r2SCAN+rVV10 predicts that orthorhombic RbBaTaS4 (No. 62) has a hole eff. mass (c direction) of 0.74 mₑ, an effective mass of holes in the b direction of 0.75 mₑ and an a-axis hole mass m_h,a of 6.4 mₑ.
DFT (r2SCAN) gives trigonal MgCdS2 (No. 156) a m_h (∥ ab) of 0.92 mₑ and a hole eff. mass (c direction) of 4.6 mₑ.
r2SCAN+rVV10 gives monoclinic NaYI4 (No. 10) an effective mass of holes in the b direction of 0.79 mₑ, an a-axis hole mass m_h,a of 1.4 mₑ and a hole eff. mass (c direction) of 7.8 mₑ.
DFT (r2SCAN) gives PbCdS2 (R-3m) a m_h (∥ ab) of 1.0 mₑ and a hole eff. mass (c direction) of 0.30 mₑ.
DFT (r2SCAN) gives hexagonal V3AsTe3 (No. 176) a m_h (∥ ab) of 1.1 mₑ and a hole eff. mass (c direction) of 1.6 mₑ.
r2SCAN+rVV10 predicts that triclinic Li2PbPdCl8 (No. 2) has a hole effective mass along a direction 4° from [1−10] of 1.8 mₑ, a hole effective mass along a direction 13° from [11−1] of 4.7 mₑ and a hole effective mass along a direction 12° from [101] of 6.3 mₑ.
r2SCAN+rVV10 gives monoclinic K3NpSb2Te6 (No. 12) a m_h* (2° from c*) of 22 mₑ and an effective mass of holes in the b direction of 39 mₑ.
r2SCAN+U gives tetragonal MgNi2O4 (No. 88) a m_h (∥ ab) of 1.7 mₑ and a hole eff. mass (c direction) of 2.1 mₑ.
DFT (r2SCAN) gives monoclinic K3Ag2Zr4F23 (No. 14) a hole effective mass along a direction 3° from [101] of 26 mₑ.
DFT (r2SCAN) predicts that monoclinic LaBiO4 (No. 15) has a m_h* (2° from c*) of 3.0 mₑ, an effective mass of holes in the b direction of 3.2 mₑ and a hole effective mass at 2 degrees from the crystallographic a direction of 6.2 mₑ.
r2SCAN+rVV10 gives KMgScCl6 (P-31c) a m_h (∥ ab) of 6.2 mₑ and a hole eff. mass (c direction) of 5.8 mₑ.
DFT (r2SCAN) gives orthorhombic LaAg2F11 (No. 72) an effective mass of holes in the b direction of 3.8 mₑ, an a-axis hole mass m_h,a of 3.8 mₑ and a hole eff. mass (c direction) of 42 mₑ.